Simulation summary

compound; symmetry; case; theory; result
Ga6AlInP8; Pm; -1.6% uniaxial strain along [010]; DFT (PBE); "distance from indium to the furthest atom in its first coordination sphere 2.538 Å; strain averaged over the two transverse directions 0.361 %"
orthorhombic InNbO₄; Cmmm, no. 65; +1.2% biaxial strain in the (010) plane; DFT (PBEsol); "distance from indium to the furthest atom in its first coordination sphere 2.212 Å; ε_zz (z normal to the (010) plane) -0.675 %"
orthorhombic InBr; Cmcm, no. 63; -; rev-vdW-DF2; distance from indium to the furthest atom in its first coordination sphere 3.863 Å
orthorhombic In₃AsSb₂; Imm2, no. 44; +0.75% uniaxial strain along [100]; DFT (PBE); "distance from indium to the furthest atom in its first coordination sphere 2.874 Å; strain averaged over the two transverse directions -0.217 %"
ScInAlGaN4; Imma; -1.6% biaxial strain in the (010) plane; DFT (PBEsol); "distance from indium to the furthest atom in its first coordination sphere 2.292 Å; ε_zz (z normal to the (010) plane) 0.940 %"
monoclinic In₄PSb₃; Cm, no. 8; +2.4% biaxial strain in the (010) plane; DFT (PBEsol); "distance from indium to the furthest atom in its first coordination sphere 2.917 Å; ε_zz (z normal to the (010) plane) -1.560 %"
orthorhombic ScCdInO₄; Imma, no. 74; +1.5% uniaxial strain along [100]; DFT (PBE); "distance from indium to the furthest atom in its first coordination sphere 2.228 Å; strain averaged over the two transverse directions -0.469 %"
orthorhombic InS; -; at 2 GPa; DFT (PBEsol); "distance from indium to the furthest atom in its first coordination sphere 2.743 Å; volume change -5.982 %"
orthorhombic In₅P₂As₃; Imm2, no. 44; +1% biaxial strain in the (010) plane; DFT (PBE); "distance from indium to the furthest atom in its first coordination sphere 2.683 Å; ε_zz (z normal to the (010) plane) -0.653 %"
monoclinic InAlSe₃; C2/m, no. 12; +1.5% uniaxial strain along [100]; DFT (PBEsol); "distance from indium to the furthest atom in its first coordination sphere 2.702 Å; strain averaged over the two transverse directions -0.530 %"
orthorhombic In₂GaNAs₂; Imm2, no. 44; +1.6% biaxial strain in the (010) plane; DFT (PBE); "distance from indium to the furthest atom in its first coordination sphere 2.204 Å; ε_zz (z normal to the (010) plane) -0.917 %"
In2GaP3; Imm2; +1.6% uniaxial strain along [010]; DFT (PBEsol); "distance from indium to the furthest atom in its first coordination sphere 2.555 Å; strain averaged over the two transverse directions -0.426 %"
monoclinic In₂GaAl₃N₆; Cm, no. 8; +0.8% uniaxial strain along [010]; DFT (PBEsol); "distance from indium to the furthest atom in its first coordination sphere 2.170 Å; strain averaged over the two transverse directions -0.213 %"
orthorhombic InSn₅; F222, no. 22; +1% biaxial strain in the (001) plane; DFT (PBE); "distance from indium to the furthest atom in its first coordination sphere 3.260 Å; ε_zz (z normal to the (001) plane) -0.830 %"
CuZnInSb2; Pmmm; at 1.5 GPa; DFT (PBE); "distance from indium to the furthest atom in its first coordination sphere 3.110 Å; volume change -2.636 %"
monoclinic InCu₇O₄; P2/m, no. 10; -3% uniaxial strain along [001]; DFT (PBE); "distance from indium to the furthest atom in its first coordination sphere 2.462 Å; strain averaged over the two transverse directions 1.515 %"